Calculated properties

With MACE-MPA-0 (machine-learned potential), we obtain for C substituting for N in Ca4Sn2N in I41/amd (1 in 4) a substitutional energy of 2.8 eV.

Calculations on Zn substituting for Pd (4-fold site) in LaPd2Al2 in P4/nmm (1 in 16) with HSE (remark: doubtful: it includes the strain energy of another functional's geometry) yield a substitutional energy of 1.3 eV.

With GGA-PBEsol, we obtain for a cadmium-on-gold substitution (CdAu) in Ca2Pd3AuSi4 in P-4m2 (substituted fraction x = 1/4) a substitutional energy of 0.9 eV.

With r²SCAN, we obtain for a tantalum-on-tellurium substitution (TaTe) in Ag2TeSe4 in Pbam (substituted fraction x = 1/4) a substitutional energy of -2.8 eV.

With optB88-vdW, we obtain for a Zn-on-B substitution in BaBiBS$_{4}$ in #2 (1 of 6 replaced) (remark: doubtful: it includes the strain energy of another functional's geometry) a substitutional energy of 1.7 eV.

With rVV10, we obtain for a germanium-on-bismuth substitution (GeBi) (site 1 of 3) in Bi3InSe6 in Cm (substituted fraction x = 1/9) a substitutional energy of 0.7 eV.

Calculations on Pt substituting for Cu in AuCu2InSn4 in P-3m1 (1 in 8) with HSE yield a substitutional energy of -1.5 eV.

With GGA-PBEsol, we obtain for a manganese-on-molybdenum substitution (MnMo) in Zr3MoSi2 in Pmc21 (substituted fraction x = 1/4) a substitutional energy of 1.0 eV.

With BLYP, we obtain for a thallium-on-indium substitution (TlIn) in ZnIn2 in Fm-3m (substituted fraction x = 1/16) (remark: doubtful: it includes the strain energy of another functional's geometry) a substitutional energy of 0.2 eV.

With GGA-PBEsol, we obtain for a zinc-on-gallium substitution (ZnGa) in Zr5Co2Ga in I4/mcm (substituted fraction x = 1/4) a substitutional energy of 0.9 eV.

Calculations on a germanium-on-aluminum substitution (GeAl) (next to 8 Al, 2 Nb and 2 Ta) in TaNbMoAl9 in Fmm2 (substituted fraction x = 1/27) with SevenNet-0 (machine-learned potential) yield a substitutional energy of 0.1 eV.

Calculations on a tin-on-phosphorus substitution (SnP) (site 4 of 4) in InAl2BP4 in Pm (substituted fraction x = 1/16) with r²SCAN+rVV10 yield a substitutional energy of 0.9 eV.

Calculations on a tellurium-on-selenium substitution (TeSe) (next to 3 Ba and 3 La) in BaLa2Se3 in P-3m1 (substituted fraction x = 1/12) with MS-PBEl (remark: doubtful: it includes the strain energy of another functional's geometry) yield a substitutional energy of 0.8 eV.

With PET-OMAD-S (machine-learned potential), we obtain for a boron-on-carbon substitution (BC) (next to 3 Hf and 3 Zr) in Hf4Zr3C2N5 in Cm (substituted fraction x = 1/6) a substitutional energy of 1.2 eV.

Calculations on a palladium-on-cobalt substitution (PdCo) in ZrCo2BSi in I4mm (substituted fraction x = 1/10) with PET-OMat-S (machine-learned potential) yield a substitutional energy of 0.6 eV.

With MACE-MPA-0 (machine-learned potential), we obtain for Sn substituting for In in Ni3In in Pm-3m (1 in 8) a substitutional energy of -0.6 eV.

With r²SCAN, we obtain for Ni substituting for Au (site 2 of 2) in Au3Cu in Pmmn (1 in 24) a substitutional energy of 0.4 eV.

Calculations on a germanium-on-silicon substitution (GeSi) in copper zinc silicon sulfide in Pc (substituted fraction x = 1/4) with HSE (remark: doubtful: it includes the strain energy of another functional's geometry) yield a substitutional energy of 1.0 eV.

With DFT-LDA, we obtain for a bismuth-on-tin substitution (BiSn) in NbSnS2Se2 in P-3m1 (substituted fraction x = 1/4) (remark: doubtful: it includes the strain energy of another functional's geometry) a substitutional energy of 1.4 eV.

Calculations on a cadmium-on-magnesium substitution (CdMg) in MgRhZn in I4mm (substituted fraction x = 1/9) with r²SCAN yield a substitutional energy of 0.5 eV.

Calculations on Ti substituting for W in scheelite-type BaWO4 in I41/a (1 in 8) with GGA-PBEsol yield a substitutional energy of 3.2 eV.

With r²SCAN+SOC, we obtain for an antimony-on-tin substitution (Sb_Sn) in A15 V3Sn (substituted fraction x = 1/8) (remark: doubtful: it includes the strain energy of another functional's geometry) a substitutional energy of -0.7 eV.

Calculations on a hafnium-on-lutetium substitution (HfLu) in Lu4NiGa12 in Im-3m (substituted fraction x = 1/8) with BLYP (remark: doubtful: it includes the strain energy of another functional's geometry) yield a substitutional energy of 1.0 eV.

With MACE-MPA-0 (machine-learned potential), we obtain for a molybdenum-on-vanadium substitution (Mo_V) (next to 4 Co, 6 Ga and 4 V) in V3Co2Ga2 in R-3m (substituted fraction x = 1/12) a substitutional energy of 0.3 eV.